Simulation summary

[r2SCAN] Au4MgBa2Si3 (#115): absorptive part of the interband relative permittivity at 3 eV = 11, absorptive part of the interband relative permittivity at 5 eV = 5.9
[r2SCAN+rVV10] RhMnSe4 (#10): d ln μ/d ln V of the magnetic moment μ = 0.53, B = 50.3 GPa
[r2SCAN] Na5Mg2Tl4 (P2/m): spectral extent of optical hyperbolicity = 0.00 eV, mean imaginary part of the interband dielectric function from 800 to 2500 nm = 32
[r2SCAN] Co4Hf3Mg (#166): electron occupation of the 5d subshell per hafnium atom = 3.3, barycentre of the filled part of the Hf 5d band referenced to the Fermi energy = -2.41 eV, electron occupation of the 3d subshell per cobalt atom = 7.9, barycentre of the filled part of the Co 3d band referenced to the Fermi energy = -1.94 eV